Simulation summary

According to r²SCAN, the V_Al–S complex in NbAl$_{3}$ (niobium trialuminide) (space group I4/mmm, no. 139) (lowest-energy Al site, S coordinated by 4 Nb and 8 Al) has a shortest S-Nb interatomic distance of 2.64 Å, a shortest S-Al interatomic distance of 2.72 Å and a d(S–V_Al) with the vacancy at the nearest ideal Al site of 0.28 Å.